Calculated properties

With WC, we obtain for ZrSc₂Pt₃Zn₃ (space group Amm2) (remark: doubtful: it includes the strain energy of another functional's geometry) an enthalpy of mixing ΔH_mix from the P6̄2m end members ScPtZn and ZrPtZn of 2.949 meV/atom.